Simulation summary

Ga₁₀NiCoSc₂ in P4/mmm, neutral C at an interstitial site, vs. pure elements, 28 atoms/cell; HSE06 (remark: doubtful: it includes the strain energy of another functional's geometry); formation energy: 2.09 eV
Mo₃Ta₅ in P4/mmm, neutral Mo antisite on the Ta site (site 3 of 3), 32-atom supercell, Mo-rich conditions; HSE06 (remark: doubtful: it includes the strain energy of another functional's geometry); formation energy: -0.28 eV
NiTl2PbO6 in C2, neutral O vacancy (site 2 of 3), 30-atom cell, from the pure elements; r2SCAN; formation energy: 1.53 eV
Al₆AgNiRu₂ in Amm2, neutral Ru-site vacancy (next to 1 Ag, 9 Al and 4 Ru), vs. pure elements, 30 atoms/cell; PET-OMat-S (machine-learned potential); formation energy: 1.90 eV
PtRhYSi₂ in I4̄m2, neutral Rh antisite on the Pt site, vs. pure elements, 25 atoms/cell; HSE06 (remark: doubtful: it includes the strain energy of another functional's geometry); formation energy: -0.41 eV
Al₃PtCa₂ in P6₃/mmc, neutral Al antisite on the Pt site, vs. pure elements, 36 atoms/cell; PET-OMAD-S (machine-learned potential); formation energy: 2.38 eV
InCu₄Ag in F4̄3m, neutral In-site vacancy, vs. pure elements, 24 atoms/cell; r2SCAN; formation energy: 1.75 eV
Hg₂Cd₄Se₃Te₃ in P3m1, neutral Cd-site vacancy (site 3 of 4), vs. pure elements, 36 atoms/cell; r²SCAN+D3(BJ) (remark: doubtful); formation energy: 3.48 eV
InPd₁₄Sb in P4/mmm, neutral Pd-site vacancy (site 4 of 5), vs. pure elements, 32 atoms/cell; PBEsol; formation energy: 1.72 eV
Ni₃Pt₃Fe₂ in Pmmm, neutral Ni antisite on the Fe site, vs. pure elements, 32 atoms/cell; SOGGA (remark: doubtful: it includes the strain energy of another functional's geometry); formation energy: 0.40 eV
CuSc₄C₂Sb in P6̄m2, neutral Sc-site vacancy (site 2 of 2), vs. pure elements, 32 atoms/cell; r2SCAN; formation energy: 3.37 eV
TiCo2Pt in P4/mmm, neutral Ti vacancy, 32-atom cell, from the pure elements; r²SCAN+rVV10 (remark: doubtful: the cells may be in different spin or electronic states, so their differences needn't come from the stated change); formation energy: 1.56 eV
AgIrZrSc in F4̄3m, neutral Zr antisite on the Ag site, vs. pure elements, 32 atoms/cell; optB88-vdW (remark: doubtful: it includes the strain energy of another functional's geometry); formation energy: 0.37 eV
Ga₅RhZr₃ in P31m, neutral Zr-site vacancy, vs. pure elements, 27 atoms/cell; PET-OMAD-S (machine-learned potential); formation energy: 2.72 eV
ordered Ga₀.₁₂₅Al₀.₈₇₅P in P3m1, neutral Li at an interstitial site, vs. pure elements, 48 atoms/cell; r2SCAN; formation energy: 0.76 eV
NbTi₅CN₅ in P3m1, neutral N-site vacancy (site 5 of 5), vs. pure elements, 48 atoms/cell; PET-MAD-S 1.6 (machine-learned potential); formation energy: 2.63 eV
ordered Hf₀.₅Zr₀.₅Ni₂ in F4̄3m, neutral Zr-site vacancy, vs. pure elements, 24 atoms/cell; PET-OMat-S (machine-learned potential); formation energy: 0.83 eV
Pt₃SeS₃Te₂ in P3m1, neutral interstitial S, vs. pure elements, 36 atoms/cell; r²SCAN+D3(BJ); formation energy: 1.30 eV
ordered BiOBr₀.₅I₀.₅, neutral Bi antisite on the I site in a sheet, vs. pure elements, 24 atoms/cell; r2SCAN; formation energy: 3.24 eV
Pt₇Rh₂La₃ in C2/m, neutral Xe at an interstitial site, vs. pure elements, 36 atoms/cell; PET-OMat-S (machine-learned potential); formation energy: 6.72 eV
AgPd₂Sc₂ in P4/mbm, neutral Sc-site vacancy, vs. pure elements, 30 atoms/cell; SevenNet-l3i5 (machine-learned potential); formation energy: 2.40 eV
Heusler InAg₂Sc, neutral Ag-site vacancy, vs. pure elements, 64 atoms/cell; PBEsol; formation energy: 0.73 eV
In₃RhIrTi₃ in P6̄, neutral Rh antisite on the In site, vs. pure elements, 24 atoms/cell; LDA (remark: doubtful: it includes the strain energy of another functional's geometry); formation energy: 0.08 eV
In6AlSb7 in I-4m2, neutral In vacancy (site 3 of 3), 28-atom cell, from the pure elements; HSE06 (remark: doubtful: it includes the strain energy of another functional's geometry); formation energy: 3.38 eV
Mo₃TiS₂Se₆ in P3m1, neutral S-site vacancy (site 1 of 2), vs. pure elements, 48 atoms/cell; HSE06 (remark: doubtful: it includes the strain energy of another functional's geometry); formation energy: 3.48 eV
KNa2 in P63/mmc, neutral Na interstitial, 36-atom cell, K-rich; PBEsol; formation energy: 0.60 eV
Ga₄PtRu₃ in R3̄m, neutral Ru-site vacancy (14-fold site), vs. pure elements, 32 atoms/cell; r2SCAN; formation energy: 0.72 eV
AgNaCl₆ in P1̄, neutral interstitial Na, vs. pure elements, 32 atoms/cell; rVV10; formation energy: -3.41 eV
cubic MnCsCl₃, neutral Cl antisite on the Mn site, vs. pure elements, 30 atoms/cell; r2SCAN; formation energy: 5.14 eV
SnAlCu₁₄ in Amm2, neutral B at an interstitial site, vs. pure elements, 48 atoms/cell; HSE06 (remark: doubtful: it includes the strain energy of another functional's geometry); formation energy: 2.17 eV
Ti5In2Sb in I4/mmm, neutral Sb-on-Ti antisite (next to 4 Sb and 8 Ti), 32-atom cell, from the pure elements; SevenNet-0 (machine-learned potential); formation energy: -0.15 eV
Al₅In₂As₅Sb₂ in Cm, neutral Sb-site vacancy (site 2 of 2), vs. pure elements, 42 atoms/cell; HSE06 (remark: doubtful: it includes the strain energy of another functional's geometry); formation energy: 3.65 eV